sapphire (Al2O3), hafnium–hydrogen defect pair (Hf_{Al}–H_{i}), charge +1, spin 1/2, about C1 symmetry, nucleus: H with 2 O at 1.78 to 2.03 Å, 1 Hf at 1.92 Å and 1 Al at 1.93 Å, part of the defect and with the most spin by HSE06 (remark: this charge is never the stable one) => weakest principal component of the ¹H hyperfine interaction 1173 MHz, ¹H principal hyperfine coupling constant (intermediate in magnitude) 1174 MHz, largest-magnitude principal value of the ¹H hyperfine tensor 1213 MHz